Computed values

Formula & Space group & Functional & Atomic volume [Å³ per atom] \\
\hline
HgTb$_{6}$Se$_{4}$ & Cmcm & r²SCAN+rVV10 & 25.4 \\